First-principles data

Within DFT-r2SCAN, Ni12ZnAs3 [P4/mmm] is found to have an As 4p electron count per atom (filled states) of 3.7 and an occupied As 4p band center relative to the Fermi level of -5.96 eV.

Within DFT-r2SCAN, Ti2RhPt [P4/mmm] is found to have a magnitude of m$_s$(Ti) with SOC of 0.46 Bohr magnetons.

Within r2SCAN+U, MnBO3 [R-3] is found to have a band gap pressure coefficient of -20.4 meV/GPa, a calculated volume deformation potential of the band gap a$_V$ of 3.16 eV, a calculated hydrostatic deformation potential of the lowest direct gap (dE/d ln V) of 3.31 eV, a logarithmic volume derivative of the magnetic moment of 0.17 and a bulk modulus of 155 GPa.

Within r2SCAN+rVV10, the 119Sn Mössbauer resonance in Sn$_2$GeS$_4$ [P2$_1$/c] is found to have a ⟨δ⟩ relative to CaSnO$_3$ or SnO$_2$ of 3.58 mm/s.

Within DFT-r2SCAN, La$_2$Pd$_2$AsP [P-6m2] is found to have a cell volume per atom of 21.8 A^3/atom.

Within r2SCAN+rVV10, Sn$_5$AsTe$_4$ [I4/mmm] is found to have an unscreened plasma energy of the conduction electrons of 3.61 eV, a minimum unscreened plasma energy over polarizations of 2.69 eV, a lowest volume plasmon energy E$_p$ of 15.01 eV, a −ε′/ε″ (633 nm) of 0.59, a solar absorptance of an opaque sample of 32 % and a fraction of daylight transmitted by a 10-nm-thick film of 12 %.

TlSr2AcS4 [P2/m] was studied in r2SCAN+rVV10, where its hole mass m$_h$ at 10 degrees from [101] equals 0.36 m_e, its m$_h$* along b equals 0.55 m_e and its hole mass m$_h$ at 11 degrees from [10−1] equals 1.9 m_e.

Within DFT-r2SCAN, LaPtGa4 [Cmcm] is found to have a Drude plasma frequency of 4.68 eV, a √⟨v_F²⟩ of 7.86 ×10⁵ m/s, a resistivity–mean free path product (ρλ) of 18.7 ×10⁻¹⁶ Ω m², an ω$_p$,min of 3.65 eV, a largest principal plasma frequency of 5.19 eV and a figure of merit ρλ along the optimal transport axis of 15.7 ×10⁻¹⁶ Ω m².